Calculated properties

According to LDA on r2SCAN+rVV10 geometries, a slab model of the tetragonal HfO2 (101) surface (P42/nmc, free-standing, 6 cation layers) (indexed on a 3.6 × 3.6 × 5.2 Å cell, with 2 H2O taken up on each face, doped with 2 N for O and 1 O vacancy per 45 Å² cell, dopants in the outermost cation layer at the face with the lower vacuum level before doping) (remark: the same calculation in r2SCAN+rVV10 missed its lab check; the doped film is only metastable) has a segregation energy from the film's middle (negative if favorable) of -0.820 eV per N.